Calculations on Tl2PdCl4 (P4/mmm, tetragonal) with r²SCAN+rVV10 yield a Tl RMS displacement per axis at 298 K of 0.173 Å, a Pd RMS displacement per axis at 298 K of 0.139 Å and a Cl RMS displacement per axis at 298 K of 0.162 Å.
With PBEsol on HSE06 bands with spin–orbit coupling, we obtain for holes in PtS (P42/mmc) (remark: Along at least one direction, the mobility isn't converged) a 300 K effective mass for conductivity in the a direction of 0.43 m0 and a conductivity effective mass m*σ along c (T = 300 K) of 3.4 m0.